LAK on r²SCAN geometries run on amorphous InGaZnO4 of low density (5.24 g/cm³), Zn atom (bonded to 4 O; 3.72 Å from the defect) at an O vacancy (charge +2; the missing O was bonded to 2 Ga and 1 Zn; nearest metals Ga at 1.8 Å, Ga at 2.0 Å, Zn at 2.3 Å, Zn at 3.0 Å and Zn at 3.7 Å) (remark: such values missed their lab check; a learned potential made the glass; includes a lasting rearrangement of the glass) finished: ⁶⁷Zn C_Q = -16.5 MHz
HSE06 ΔSCF on r²SCAN+rVV10 geometries run on dehydrated a-SiO2 surface carrying free OH groups (1.4 per nm²) alongside strained, exposed Si atoms, C atom (bonded to H, N and C; one of 2 alike) of intact adsorbed pyridine, adsorbed at a surface density of 0.69 × 10¹⁴ per cm² (remark: not checked against measurements; one small patch, and a learned potential made the glass; the surface is metastable, as it has a lower form; less sure, as electrons probably drifted into a level that the hole pulls down) finished: core-level C 1s binding-energy shift (relative to C bonded to H, N and C in gaseous pyridine) = 1.44 eV